{"compound": "isolated neutral B–Zr diatomic system", "system": "lowest electronic state found, unrestricted calculation", "method": "scalar-relativistic ωB97M-V", "remark": "unlike r2SCAN's", "number of unpaired electrons (n_α − n_β) at r = 0.35 Å": 1, "number of unpaired electrons (n_α − n_β) at r = 1.8 Å": 1}
{"compound": "isolated neutral Ne–Te diatomic system", "system": "lowest electronic state found, unrestricted calculation", "method": "scalar-relativistic CCSD(T)", "remark": "unlike r2SCAN's", "number of unpaired electrons (n_α − n_β) at r = 0.3 Å": 0.00}
{"compound": "an isolated pair of neutral Ge and Tc atoms", "system": "lowest electronic state found, spin-unrestricted", "method": "scalar-relativistic r2SCAN", "number of unpaired electrons (n_α − n_β) at r = 0.7 Å": 1, "number of unpaired electrons (n_α − n_β) at r = 0.8 Å": 1, "number of unpaired electrons (n_α − n_β) at r = 0.9 Å": 1, "number of unpaired electrons (n_α − n_β) at r = 1 Å": 1, "number of unpaired electrons (n_α − n_β) at r = 1.1 Å": 1, "number of unpaired electrons (n_α − n_β) at r = 1.2 Å": 1}
{"compound": "isolated neutral Be–Ca diatomic system", "system": "lowest electronic state found, unrestricted calculation", "method": "scalar-relativistic Hartree-Fock", "remark": "unlike r2SCAN's", "number of unpaired electrons (n_α − n_β) at r = 0.35 Å": 2, "number of unpaired electrons (n_α − n_β) at r = 0.4 Å": 2, "number of unpaired electrons (n_α − n_β) at r = 2.6 Å": 0.00}
{"compound": "an isolated pair of neutral Si and P atoms", "system": "lowest electronic state found, spin-unrestricted", "method": "scalar-relativistic MP2", "remark": "unlike r2SCAN's", "number of unpaired electrons (n_α − n_β) at r = 0.3 Å": 3}
{"compound": "an isolated pair of neutral Cr and Pt atoms", "system": "lowest electronic state found, spin-unrestricted", "method": "scalar-relativistic Hartree-Fock", "remark": "unlike r2SCAN's", "number of unpaired electrons (n_α − n_β) at r = 1.3 Å": 4, "number of unpaired electrons (n_α − n_β) at r = 1.4 Å": 4}
{"compound": "isolated neutral Zr–Hg diatomic system", "system": "lowest electronic state found, unrestricted calculation", "method": "scalar-relativistic r2SCAN", "remark": "spin-contaminated, so the true ground state's may differ", "number of unpaired electrons (n_α − n_β) at r = 0.45 Å": 2}
{"compound": "isolated neutral Ba–Hg diatomic system", "system": "lowest electronic state found, unrestricted calculation", "method": "scalar-relativistic CCSD(T)", "remark": "unlike r2SCAN's", "number of unpaired electrons (n_α − n_β) at r = 2.8 Å": 0.00, "number of unpaired electrons (n_α − n_β) at r = 3 Å": 0.00}